DFT results

## RhSi (space group Pnma), interstitial C, most stable site, C next to 3 Si and 2 Rh, host Si displaced off the lattice sites
r2SCAN results
shortest C-Si interatomic distance: 1.76 Å
shortest C-Rh interatomic distance: 2.21 Å
d(C–V_Si) with the vacancy at the nearest ideal Si site: 1.06 Å